Simulation summary

brownmillerite Sr<sub>2</sub>In<sub>2</sub>O<sub>5</sub>, uniaxial strain ∥ [010]: -1.5%, transverse dimensions constant; hybrid DFT (HSE06); computed band gap 2.37 eV
ordered Ge<sub>0.5</sub>Si<sub>0.5</sub>O<sub>2</sub> (I4<sub>1</sub>md, no. 109), (001) in-plane biaxial strain of -1.5%; QSGW; computed band gap 7.45 eV